r2SCAN-D4//ωB97X-D3(BJ) predicts that the dipolar dissociation (DD) channel e⁻ + CHBrI → Br⁻ + [CHI]⁺ + e⁻ (gas phase) (remark: not checked against measurements) has a thermochemical threshold energy at 0 K of 8.42 eV.
r2SCAN+rVV10//rev-vdW-DF2 predicts that the reaction Al(N(CH3)2)2* + TiCpCl3* → Al(N(CH3)2)2Cl* + TiCpCl2* on Al-terminated Al3Ti(110) (remark: the same calculation in rev-vdW-DF2 missed its lab check; may include the slab's own magnetism) has an activation barrier from the separately adsorbed reactants of 0.08 eV.
r²SCAN predicts that an O atom (bonded to 1 In, 1 Ga and 1 Zn; 3.60 Å from the defect) at an O vacancy (charge +2; the missing O was bonded to 1 In, 1 Ga and 1 Zn; nearest metals Ga at 2.1 Å, Zn at 2.1 Å, In at 2.5 Å, Ga at 3.0 Å and Zn at 3.4 Å) in amorphous InGaZnO4 (remark: not checked against measurements; a learned potential made the glass; without the cell's charged background, about 0.2 eV higher per unit of positive charge; with the core hole its sign may differ) has an initial-state O 1s binding-energy shift (relative to its element's mean in the defect-free film) of -0.23 eV and an initial-state O 1s binding-energy shift (relative to the same atom without the defect) of 0.04 eV.
optB88-vdW//rev-vdW-DF2 predicts that RuF4* → RuF3* + F* on Ru(0001) (remark: this method puts whole depositions too far uphill) has a reaction energy (each species adsorbed separately) of -0.41 eV.
HSE06 gives a lateral Se divacancy within one Se sublayer of suspended monolayer InSe (remark: such values missed their lab check) a transition level above valence band (0/-1) of 1.75 eV, a transition level below conduction band (0/-1) of 0.52 eV, a transition level relative to the vacuum level (0/-1) of -4.69 eV, a transition level above valence band (-1/-2) of 2.55 eV, a transition level below conduction band (-1/-2) of -0.29 eV and a transition level relative to the vacuum level (-1/-2) of -3.88 eV.
RPBE predicts that Zr at the Σ9 (221)[1-10] symmetric tilt grain boundary in bcc Mo (one solute atom per 0.89 nm²) (remark: only its sign in r2SCAN was checked against measurements) has a Rice-Wang change in the work of separation per solute atom (negative if embrittling) (solute at its most stable site on either fracture surface) of 0.24 eV.
PBEsol gives Al-doped anatase TiO2 with 2 Al substituting for Ti and 1 oxygen vacancy per 16 formula units (lowest arrangement found, stress-free, space group P2/m) (remark: not checked against measurements) a lowest zone-center optical phonon (47-atom cell, no LO-TO splitting) of 41 cm-1 and a highest zone-center optical phonon (47-atom cell, no LO-TO splitting) of 952 cm-1.
r2SCAN+rVV10 gives the etch step (*O)2SiF2 + HF(g) → (*O)SiF3 + *OH (HF breaking the Si-O back bond; once the site has reacted with 1 HF) on α-cristobalite SiO2(101) with 4.9 F per nm² (1.63 nm² cell) a change in the cell's outward dipole (with the products adsorbed, from the surface before the step) of 0.04 e Å.
rev-vdW-DF2 predicts that Cu(CH3C(O)CHC(CH2)O)(P(CH3)3) adsorbed on Cu(111) (remark: this method missed its lab check) has a formation energy (against Cu(s), CH4(g), H2O(g), PH3(g) and H2(g)) of 5.75 eV.
detailed balance with unit sticking on optB88-vdW//rev-vdW-DF2 predicts that cyclo-CH2CH2CH2CH2CH2CH2 adsorbed on Rh(111) (remark: the same calculation in rev-vdW-DF2 missed its lab check on binding energies) has a log10 of the desorption rate constant in s⁻¹ (200 °C) of 6.5, a log10 of the desorption rate constant in s⁻¹ (300 °C) of 8.0 and a log10 of the desorption rate constant in s⁻¹ (400 °C) of 9.0.
ωB97X-D3(BJ) gives gaseous SiHFClBr⁺ (doublet, cation of: bromochlorofluorosilane) a Hirshfeld spin population on the H atom of 0.00, a Hirshfeld spin population on the F atom of 0.00, a Hirshfeld spin population on the Cl atom of 0.29 and a Hirshfeld spin population on the Br atom of 0.70.
transition-state theory on optB88-vdW//r2SCAN+rVV10 gives the reaction MoO2Cl2 → MoO2Cl* + Cl* at a full inhibitor layer of (dimethylamino)trimethylsilane (bound by SiMe3(NMe2) → SiC5H14N* + ½ H2; 1.8 per nm²), less one molecule per cell, on Pt(111) (clean surface) (1.67 nm² cell, gas at 10 Pa) (remark: not checked against measurements; an unconfirmed saddle; with estimated vibrations) a log10 of the reverse rate constant in s⁻¹ (400 °C) of 12.0 and a log10 of the forward rate per site in s⁻¹, ignoring the reverse reaction (400 °C) of 4.2.
r²SCAN predicts that polar orthorhombic (Pca21) ZrO2 with Ca on 3.12% of the cation sites and Ta on 6.25% of the cation sites (stress-free, one quasi-random Zr29Ta2CaO64 cell, single domain, axis 1 the long one and 3 along the polarization as counted from fluorite) (remark: not checked against measurements) has an elastic constant C44 of 84 GPa, an elastic constant C55 of 81 GPa and an elastic constant C66 of 119 GPa.
harmonic transition-state theory on RPBE//rev-vdW-DF2 gives the dissociation of adsorbed CH2NH into adsorbed CH2 and NH on Ni/Si-terminated NiSi(010) (lattice parameters b < a < c) a log10 of the forward rate constant in s⁻¹ (200 °C) of -3.7, a log10 of the forward rate constant in s⁻¹ (300 °C) of -0.6, a log10 of the forward rate constant in s⁻¹ (400 °C) of 1.6, a log10 of the backward rate constant in s⁻¹ (300 °C, per site at unit coverages) of -6.2 and a log10 of the reaction probability per collision from the gas (300 °C) of -4.3.
DD-RSH-CAM predicts that substitutional iron on the silicon site (FeSi) in sinoite (disilicon dinitride oxide) (remark: a charge may not be stable; the carriers may be the host's own; this method missed its lab check) has a lowest stable charge of -4 e.
harmonic transition-state theory on RPBE//rev-vdW-DF2 gives the surface dissociation step Ti(NH3)Cl2* + * → Ti(NH3)Cl* + Cl* on N/Ti-terminated TiN(100) a log10 of the forward rate constant in s⁻¹ (200 °C) of 2.5, a log10 of the forward rate constant in s⁻¹ (300 °C) of 4.5 and a log10 of the forward rate constant in s⁻¹ (400 °C) of 5.9.